Computed values

crystal; symmetry; case; theory; remark; substitution energy [eV]
A-type yttrium(III) oxide; -; substitutional Ba on the Y site (BaY), substituted fraction x = 1/18; r2SCAN+D3(BJ); -; 5.7
TaZr2SiC4; No. 156; substitutional P on the Si site (PSi), substituted fraction x = 1/4; PET-OMAD-S (machine-learned potential); -; 1.1
BiInTl2Br6; No. 146; substitutional I on the Br site (IBr) (site 2 of 2), substituted fraction x = 1/18; GGA-PBEsol; -; 0.4
Fe2MnGe3; No. 65; substitutional In on the Ge site (InGe) (site 2 of 2), substituted fraction x = 1/18; DFT-LDA; doubtful: it includes the strain energy of another functional's geometry; 0.7
Sn4MgTe5; No. 12; substitutional Bi on the Sn site (BiSn) (site 2 of 2), substituted fraction x = 1/12; PET-OMat-S (machine-learned potential); -; 0.5
SnV4C2Se; No. 187; substitutional B on the C site (B_C), substituted fraction x = 1/8; HSE06 hybrid DFT; -; 0.3
Mn2CoNi5; P4/mmm; Fe substituting for Mn (next to 12 Ni), 1 in 8; r2SCAN meta-GGA; -; 0.2
Na2MnSnO4; P2/m; Fe substituting for Mn, 1 in 4; SOGGA; doubtful: it includes the strain energy of another functional's geometry; 0.9